Task: estimate the HSE06 result for K₃Tl₃PbO₈ [R3̄m, no. 166].
Answer: theoretical electronic band gap 2.18 eV

Q: What does HSE06 give for RbAuH4 [C2/c]?
A: The theoretical electronic band gap is 4.56 eV.

Q: What does HSE06 give for SrAu4Sn [C2/m]?
A: The theoretical electronic band gap is 0.00 eV.

Task: estimate the HSE06 result for K2TlI3 [Immm].
Answer: theoretical electronic band gap 4.01 eV